DFT results

LiCoO2 (space group R3m)
functional: r2SCAN+U
magnetic moment: 0.0 μB per atom

NaAu5Ga3 (space group C2)
functional: r²SCAN
magnetic moment: 0.0 μB per atom

ZnTi3N2 (space group P-3m1)
functional: r²SCAN
magnetic moment: 0.0 μB per atom

MgSiN2 (space group Pmc21)
functional: r²SCAN
magnetic moment: 0.0 μB per atom